## Zr4Pt3Be2Si3 (Pm)
r2SCAN meta-GGA results
atomic volume: 15.7 A^3/atom

## Cs12Ag2S5 (C2/m)
DFT (PBE) results
atomic volume: 54.4 A^3/atom